First-principles data

| Crystal | Symmetry | Case | Functional | Remark | Equilibrium Ea for Os-vacancy-assisted diffusion from the ground-state site, Os-rich [eV] | Activation energy for Os-vacancy-mediated diffusion at equilibrium under Al-rich conditions, referenced to the most stable site [eV] |
|---|---|---|---|---|---|---|
| cubic OsAl | Pm-3m | Ti in solid solution, element-rich limits at μi = μi(pure element) or where a vacancy formation energy reaches zero, other compounds neglected | optB86b-vdW on r2SCAN geometries | the same calculation in r2SCAN missed its lab check; this route is in doubt | 5.40 | 3.22 |